Computed values

## C10H6Ga2F4N4 (C2/m), +1.5% uniaxial strain parallel to [001]
HISS results
electron effective mass: 2.82 mₑ

## C6H11NSe5 (P1), P = 4 GPa
r2SCAN+D3(BJ) results
electron effective mass: 1.11 mₑ

## BaCa2ZnSi2O8 (P-3m1)
r²SCAN results
electron effective mass: 0.42 mₑ

## Y4Hf3Ge3O18 (Cm)
HSE results
remark: doubtful
electron effective mass: 0.65 mₑ